First-principles data

## YLaB12 [No. 123]
r²SCAN results
B 2p orbital occupancy per atom: 2.4
normalized first moment of the occupied B 2p projected density of states about EF: -6.04 eV

## CuPd6Ba2P [No. 166]
r²SCAN results
P 3p orbital occupancy per atom: 3.6
normalized first moment of the occupied P 3p projected density of states about EF: -4.59 eV